First-principles data

At the HSE level, CdZn3S2Se2 in Cmm2 shows a calculated band gap E_g of 2.4 eV.
At the PET-OMat-S (machine-learned potential) level, Al2Rh3Pt3 in Pmmm, no. 47 shows a mean atomic volume of 14 A^3/atom.
At the GGA-PBEsol level, CoVBaP2 in I-4m2, no. 119 shows a mean density of states in a window of roughly ±0.2 eV centred on E_F of 0.878 states/eV per atom, a spin polarisation near the Fermi level of 31.75 % and a maximum local spin moment of 0.403 Bohr magnetons.
According to DFT-LDA, ScB3N4 in P-43m, no. 215 (atomic ordering with P-42m symmetry) has a mean atomic volume of 8 A^3/atom.
According to r²SCAN, GaB5N3Sb3 in Cm, no. 8 has a mean atomic volume of 16 A^3/atom.
According to GGA-PBEsol, TaNb5W4Co2 in I4mm (on the lattice of TaNb5W4Mo2) has a mean density of states in a window of roughly ±0.4 eV centred on E_F of 0.863 states/eV per atom, a spin polarisation near the Fermi level of 12.19 % and a maximum local spin moment of 1.163 Bohr magnetons.
According to rev-vdW-DF2, BiSF in Pnma has a formation energy from the elements of -1.4 eV/atom.
According to r²SCAN, Pt7Zr4Ge6 in Im-3m, no. 229 has a mean density of states in a window of roughly ±0.4 eV centred on E_F of 0.700 states/eV per atom.
At the rev-vdW-DF2 level, OsCl4 in Cmmm shows a net magnetization of 0.0 μB per atom.
According to optB88-vdW, Pt4GeTe5 in R-3m (remark: doubtful: it includes the strain energy of another functional's geometry) has a formation energy from the elements of -0.1 eV/atom.
According to TASK, ScIn3O6 in R-3, no. 148 (sheared by +5.4% between the [11-20] and [0001] axes) has a calculated minimum direct band gap of 3.595 eV.
At the r2SCAN+D3(BJ) level, 1T-hafnium(IV) telluride shows a mean atomic volume of 31 A^3/atom.
According to AM05, Sn2Cu2YBa in P-3m1, no. 164 has a formation energy from the elements of -0.5 eV/atom.
At the GGA-PBEsol level, rock-salt scandium monoselenide in Fm-3m, no. 225 (-4.5% biaxial strain parallel to (111)) shows a mean density of states in a window of roughly ±0.2 eV centred on E_F of 0.533 states/eV per atom, a mean Fermi velocity ⟨v_F⟩ of 6.687 10⁵ m/s, a strain energy of 26.90 meV atom⁻¹ and a mean in-plane stress σ_∥ (positive = tensile) of -5.050 GPa.
According to AM05, Zn5Cd2S5Se2 in R3m, no. 160 has a calculated minimum direct band gap of 1.502 eV.
At the GGA-PBEsol level, CoMnC2 in Amm2, no. 38 (at p = 6 GPa) shows a mean atomic volume of 9 A^3/atom.
According to GGA-PBEsol, Pb3Hg2S4Se in I-4m2, no. 119 has an orientationally averaged effective hole mass (harmonic average) of 0.602 m_e.
At the MACE-MPA-0 (machine-learned potential) level, Pt2Ni3Fe4 in Imm2, no. 44 shows a shear modulus (VRH average) of 76.51 GPa, a Young's modulus (Voigt–Reuss–Hill average) of 202.1 GPa, an isotropic Poisson ratio (VRH) of 0.321, a polycrystalline longitudinal elastic wave velocity v_l of 5.019 km/s, an isotropic aggregate V_S of 2.578 km/s and a Debye temperature (elastic) of 368.9 K.
At the r²SCAN level, Cd6S2Se3Te in Cm, no. 8 (+1.6% biaxial strain parallel to (001)) shows a mean atomic volume of 29 A^3/atom.
According to HISS+SOC, ordered Ta0.5Nb0.5WCo4 in P3m1, no. 156 (uniaxial strain ∥ [1-100]: -3%) has a calculated band gap E_g of 0.0 eV.
At the HSE level, Mg4RbAs3 in P4/mmm, no. 123 (in the unit cell of RbMg4Sb3) shows an electron band mass of 0.15 m_e.
At the GGA-PBEsol level, CdNaF3 in R3c, no. 161 (uniaxial strain ∥ [11-20]: -1%) shows a calculated minimum direct band gap of 3.376 eV.
According to HSE06+D3(BJ), C38H22 in P21/c (at 0.5 GPa) has a calculated minimum direct band gap of 1.970 eV and an orientationally averaged effective hole mass (harmonic average) of 3.091 m_e.
At the DFT-LDA level, C4H8N2O4 in C2/m, no. 12 (at p = 8 GPa) shows a calculated minimum direct band gap of 2.911 eV.
According to r²SCAN, In2Al3AgSe8 in P-4, no. 81 has a mean atomic volume of 27 A^3/atom.
According to r²SCAN, lithium orthothiostannate (Li4SnS4) in I-42m, no. 121 has a lowest optical-branch frequency at the BZ center (negative for an imaginary mode) of 98.07 cm^-1.
At the r2SCAN+D3(BJ) level, C10H16N2O2 in P-1, no. 2 (at p = 1 GPa) (remark: doubtful: the cell may not be fully relaxed; without LO-TO splitting) shows a highest phonon wavenumber at q = 0 (without LO–TO splitting) of 3456 cm^-1.
According to r²SCAN, silicon(IV) oxide (SiO2) in I41/amd, no. 141 (uniaxial strain ∥ [100]: +1%) has a strain energy of 0.766 meV atom⁻¹ and a tension-positive uniaxial stress of 1.237 GPa.
At the PBEsol+SOC level, TiFeNiGa in F-43m (remark: not the ground state) shows a mean density of states in a window of roughly ±0.2 eV centred on E_F of 0.684 states/eV per atom, a maximum local spin moment of 0.677 Bohr magnetons and a largest magnitude of the atomic orbital moment μ_L of 0.014 Bohr magnetons.
According to mBEEF, InMgAg2Sr12 in Cmmm, no. 65 has a mean density of states in a window of roughly ±0.4 eV centred on E_F of 0.949 states/eV per atom.
At the HSE level, lanthanum orthotantalate (LaTaO4) in Pbca, no. 61 (+2.4% biaxial strain parallel to (001)) shows an electron band mass of 0.73 m_e.
At the HSE level, AlCo3Fe2 in C2/m, no. 12 shows a net magnetization of 1.9 μB per atom.